First-principles data

Crystal & Space group & Case & Functional & Remark & Result \\
\hline
monoclinic MgMnF5 & C2/c & - & HSE06 & - & calculated E_gap 3.08 eV \\
orthorhombic CaRh3Si2 & Imma & - & r2SCAN & - & mean formation energy of a set of vacancies 1.86 eV \\
CuCrAs2S6 & P-31c & - & r²SCAN+rVV10 & the magnetic order is undecided & magnetic moment 0.00 μB/atom \\
KAlTe2 & C2/c & - & r²SCAN+rVV10 & - & volumetric mass density 3.79 g/cm3; energy above the lowest-energy combination of other phases 10 meV per atom; cohesive energy E_c 3.36 eV per atom \\
monoclinic Hg2Ge2As3P & C2 & - & r2SCAN & - & volumetric mass density 6.77 g/cm3; energy above the lowest-energy combination of other phases 40 meV per atom; cohesive energy E_c 2.59 eV per atom; total density of states (TDOS) at E_F 0.00 per eV per atom \\
monoclinic Y2O2(TeO3) & P2_1/c & - & r2SCAN & - & volumetric mass density 4.87 g/cm3; energy above the lowest-energy combination of other phases 47 meV per atom; cohesive energy E_c 5.96 eV per atom \\
orthorhombic InGa2N3 & Cmc2_1 & - & a search for surface states (r²SCAN) & may differ on a face or cut of like energy & calculated energy depth to which empty surface states extend into the bandgap 0.09 eV; calculated extent of occupied surface states into the band gap 0.10 eV; calculated total extent of surface states into the band gap 0.20 eV \\
Fe2Si3 & P-3m1 & dilute Ni solute & r2SCAN & - & nickel heat of solution -1.14 eV; enthalpy of solution of Ni at saturation -0.37 eV; relaxation volume of the Ni solute 0.6 Å^3 \\
trigonal SbTe2 & P-3m1 & (10-10) facet & r²SCAN+rVV10 & - & surface energy per unit area 0.26 J/m^2 \\
La3TeS2 & P-3m1 & (10-13) surface & PBEsol & - & E_vac − E_F 2.78 eV \\
tetragonal TiMn2Al5 & I4/mmm & (114) facet & r2SCAN & - & E_vac − E_F 4.48 eV \\
hexagonal MnNiP & P-62m & (11-21) facet & RPBE & - & N adsorption energy (RPBE) 0.10 eV \\
chalcopyrite magnesium germanium arsenide & - & - & r2SCAN & - & volumetric mass density 4.16 g/cm3; energy above the lowest-energy combination of other phases 8 meV per atom; cohesive energy E_c 3.19 eV per atom \\
hexagonal Ta2SiC & P6_3/mmc & - & r2SCAN & - & magnetic moment 0.00 μB/atom \\
cubic lead scandium tantalate & Fm-3m & - & r2SCAN & - & ΔH_f -2.57 eV per atom \\
rhombohedral Mg4NiO4(OH)2 & R-3m & scheme: MBD-FI, parts: layers & HSE06 without dispersion (on r²SCAN+U+rVV10's structures) & - & exfoliation energy per unit area from dispersion-uncorrected HSE06 8.7 meV Å⁻² \\
monoclinic La2Pd2Al & C2/c & (11-1) facet & r2SCAN & - & E_vac − E_F 3.05 eV \\
CaNi(SO4)2 & C2/m & - & r²SCAN+U & - & volume 12.1 Å³/atom \\
monoclinic Y5HfN6 & C2/m & - & r2SCAN & - & bulk modulus K 186 GPa \\
triclinic FeCd15Sn16As24P8 & P1 & - & r²SCAN+rVV10 & - & magnetic moment 0.00 μB/atom \\
Zn2Ge2AsP3 & C2 & - & derived from a search for surface states (r²SCAN) & may differ on a face or cut of like energy & bulk bandgap retention at the surface with a semilocal functional 48 % \\
cubic MnAs3 & Im-3 & - & r2SCAN & - & volume 20.8 Å³/atom \\
Eu3PbO & Pm-3m & - & r2SCAN & - & ΔH_f -1.70 eV per atom \\
orthorhombic Mn(BF4)F & Pnma & - & r²SCAN+U & - & ΔH_f -3.03 eV per atom \\
trigonal SrMg2As2 & P-3m1 & - & r²SCAN, without spin-orbit coupling, averaged at 300 K, over all directions & - & avg. m_h* 0.64 m0 \\
trigonal CaLaNi2Pb2 & P-3m1 & (0001) facet & r2SCAN & on the Ca side of (0001), nearest to Ca and Ni & activation barrier E_a for dissociative adsorption of NH3(g) calculated with the r2SCAN functional 0.03 eV; DFT-r2SCAN reaction barrier for NH3 dissociation from the adsorbed molecular precursor 0.73 eV; transition-state (TS) energy for NH3 splitting at the r2SCAN level 0.026 eV; r²SCAN co-adsorption energy of adjacent NH3 fragments -1.42 eV \\
hexagonal Co2AsTe2 & P6_3/mmc & - & PBEsol & - & G 36 GPa; E 94 GPa \\
Ti6CN5 & C2/m & (131) surface & r2SCAN & - & surface energy per unit area 1.57 J/m^2 \\
orthorhombic HfCoSi & Pnma & - & r2SCAN & - & ΔH_f -0.81 eV per atom \\
tetragonal Mg2Ni4C & I4/mmm & - & r2SCAN & - & volume 13.0 Å³/atom \\
triclinic Bi3SbO7 & P-1 & (110) facet & band alignment (HSE06, as a correction to r²SCAN+rVV10) & - & energy difference E_C − E(H⁺/H₂) at pH 7 (HSE06, vacuum scale) 2.48 eV; OER driving force of photogenerated holes at pH 7 from HSE06 -0.12 eV; minimum HSE06 band-edge margin of the lowest-energy surface for straddling the water redox potentials at neutral pH -0.12 eV \\
tetragonal CdZn4Se5 & I-4 & - & r2SCAN & - & volumetric mass density 5.36 g/cm3; energy above the lowest-energy combination of other phases 5 meV per atom; cohesive energy E_c 2.78 eV per atom \\